Simulation summary

Task: estimate the r²SCAN result for a (101)-oriented surface of Cu$_2$O (P4$_3$2$_1$2) (film thickness 3.5 Å).
Answer: nearest-neighbor distance averaged over all atoms 1.843 angstrom, separation of the film's two opposite outermost atomic planes 2.892 angstrom and separation of the closest pair of atoms 1.808 angstrom

Task: estimate the optB88-vdW result for CsCl-type PdAl.
Answer: N(E) within ~0.4 eV of E$_F$ 0.307 states/eV per atom

Task: estimate the HSE06 result for a (100)-oriented surface of NaLiTe (P4/nmm) (film thickness 9.0 Å).
Answer: nearest-neighbor distance averaged over all atoms 2.802 angstrom, separation of the film's two opposite outermost atomic planes 6.578 angstrom and separation of the closest pair of atoms 2.624 angstrom

Task: estimate the HSE06 result for a (10$\bar{1}$0)-oriented surface of Na$_6$OTe$_2$ (P$\bar{3}$m1) (film thickness 17.6 Å).
Answer: computed bandgap energy 1.99 eV

Q: What does r²SCAN give for Zr on the Sc site in Sc$_2$NiAl$_8$ (P4/mmm) (1 in every 8 substituted)?
A: The N(E) within ~0.4 eV of E$_F$ is 0.304 states/eV per atom.

Task: estimate the r²SCAN result for P substituting for N (site 3 of 3) in WMo4N5 (P-6m2) (1 in 20).
Answer: N(E) within ~0.4 eV of E$_F$ 0.526 states/eV per atom

Task: estimate the rVV10 result for LaSc2Rh9 (C2/m) (remark: doubtful: it includes the strain energy of another functional's geometry).
Answer: formation enthalpy -0.47 eV atom⁻¹

Task: estimate the LDA result for Mg$_9$LaGa$_3$ (P$\bar{1}$).
Answer: N(E) within ~0.4 eV of E$_F$ 0.371 states/eV per atom

Q: What does HSE06 give for neutral antisite As on the Al sublattice in InAlAsSb (Pmn2$_1$) (32-atom simulation cell, with respect to the elemental phases) (remark: doubtful: it includes the strain energy of another functional's geometry)?
A: The energy of formation is 2.06 eV.

Task: estimate the HISS result for Fe$_3$Si (P6$_3$/mmc).
Answer: N(E) within ~0.4 eV of E$_F$ 0.290 states/eV per atom, spin polarization P close to the Fermi level -21.20 % and maximum local spin moment 3.088 μ_B
When Fe3Si (DO3, Fm-3m) is measured, the ordered moment is 2.3 μB (for Fe, B site, neutron diffraction).

Q: What does LDA give for a neutral missing S atom (site 4 of 4) in a sheet of ScPS$_4$ (36-atom simulation cell, with respect to the elemental phases) (remark: doubtful: it includes the strain energy of another functional's geometry)?
A: The energy of formation is 1.68 eV.

Q: What does r2SCAN+SOC give for Cl on the S site in TiSn$_3$S$_4$Te$_4$ (C2/m) (1 in every 12 substituted) (remark: doubtful: it includes the strain energy of another functional's geometry)?
A: The substitution energy is -1.01 eV.

Task: estimate the vdW-DF3-opt1 result for a (11$\bar{2}$0)-oriented surface of In$_3$Te$_2$ (R$\bar{3}$m) (film thickness 6.5 Å) (remark: doubtful: it includes the strain energy of another functional's geometry).
Answer: surface energy γ 0.41 J/m2

Q: What does r²SCAN give for Sn on the Si site in WTi$_2$C$_2$Si (P6$_3$/mmc) (1 in every 8 substituted)?
A: The a is 3.086 angstrom, the c-axis lattice parameter is 17.66 angstrom, the mean dopant–neighbour distance over the 6 closest atoms is 2.789 angstrom and the relative change in volume per atom is 1.320 %.

Task: estimate the r2SCAN+D3(BJ) result for a two-dimensional (2D) nanosheet of MgPbBr$_4$ (P2/m) (2-layer).
Answer: harmonic mean of the directional hole effective masses 0.818 mₑ

Task: estimate the r²SCAN result for a (100)-oriented surface of CsCdInP$_2$ (C2/m) (film thickness 6.8 Å).
Answer: electron affinity 2.35 eV

Q: What does HSE06 give for Cr on the Ga site (site 2 of 2) in beta-Ga$_2$Se$_3$ (1 in every 12 substituted)?
A: The computed largest gap near E$_F$ is 1.274 eV, the computed HOMO-LUMO energy gap ΔE$_{HL}$ is 1.274 eV, the total spin moment per cell is 3 μ_B and the maximum local spin moment is 3.114 μ_B.
Experimentally, undoped Ga2Se3 (β, Cc) has a band gap of 1.98 eV (300 K, indirect, optical absorption).

Task: estimate the r²SCAN result for DyNi2Si2 (I4/mmm, #139).
Answer: net magnetization 0.98 μ_B/atom

Q: What does r²SCAN give for the (11-20) surface of Ru3CuAl2 (P-3m1) (8.4 Å film)?
A: The work function φ is 4.77 eV.

Task: estimate the r²SCAN result for a (110)-oriented surface of IrNiCu$_2$ (P4mm) (film thickness 7.4 Å).
Answer: surface energy γ 2.29 J/m2

Q: What does PBEsol give for Sc7AlN8 (R-3m)?
A: The elastic modulus C$_{33}$ is 454.1 GPa, the elastic modulus C$_{44}$ is 155.0 GPa and the VRH Poisson's ratio is 0.204.

Q: What does r²SCAN give for a (110)-oriented surface of VNi$_2$Zn (P4/mmm) (film thickness 7.2 Å)?
A: The surface energy γ is 2.42 J/m2.

Task: estimate the LDA result for Y6As2PTe3 (P-1).
Answer: N(E) within ~0.4 eV of E$_F$ 0.356 states/eV per atom

Q: What does HSE06 give for a (100)-oriented film of Ca$_2$AgIn (~10 Å slab cut parallel to {110} of the cubic parent structure, with La occupying the outermost Ca sites) (remark: doubtful)?
A: The N(E) within ~0.2 eV of E$_F$ is 0.601 states/eV per atom.

Q: What does PBEsol give for Mg on the Ag site in KAgSiF$_6$ (P312) (1 in every 6 substituted) (remark: doubtful: the result may have an error that comes from the set-up or the analysis)?
A: The maximum local spin moment is 0.158 μ_B.

Q: What does r2SCAN+SOC give for Hf substituting for Sc in Sc2PBi (R-3m) (1 in 14)?
A: The N(E) within ~0.4 eV of E$_F$ is 0.381 states/eV per atom.

Task: estimate the LDA result for Ge on the Sn site (next to 3 S and 3 Te) in Sn$_2$S$_3$Te (P3m1) (1 in every 8 substituted).
Answer: N(E) within ~0.4 eV of E$_F$ 0.281 states/eV per atom

Q: What does BEEF-vdW give for a (100)-oriented surface of MgFe$_4$Sn$_6$ (I$\bar{4}$2m) (film thickness 9.8 Å)?
A: The computed bandgap energy is 0.00 eV.

Task: estimate the HSE06 result for neutral antisite Cu on the In sublattice in CaCuIn (P31m) (27-site supercell).
Answer: N(E) within ~0.4 eV of E$_F$ 0.438 states/eV per atom

Task: estimate the optPBE-vdW result for NiAuSnBi (P3m1) (remark: doubtful: it includes the strain energy of another functional's geometry).
Answer: formation enthalpy -0.09 eV atom⁻¹

Task: estimate the r2SCAN0 result for Cd substituting for In (next to 3 P and 1 Sb) in In2Al4P3Sb3 (P3m1) (1 in 8).
Answer: computed largest gap near E$_F$ 0.593 eV and computed HOMO-LUMO energy gap ΔE$_{HL}$ 0.000 eV

Task: estimate the r2SCAN+D3(BJ)-ATM result for Ru on the In site (site 4 of 4) in In$_6$P$_5$As (Pmm2) (1 in every 12 substituted) (remark: doubtful: the moment doesn't fit the electron count, so bands are partly filled on this k-mesh).
Answer: total spin moment per cell 0.889 μ_B and maximum local spin moment 0.426 μ_B